First-principles data

Task: estimate the PBEsol result for orthorhombic MgCd2SSe2 (Imm2, No. 44).
Answer: electron effective mass m* 0.13 m₀

Q: What does PBEsol give for tetragonal Cd2SnSiP4 (I-4, No. 82)?
A: The electron effective mass m* is 0.11 m₀.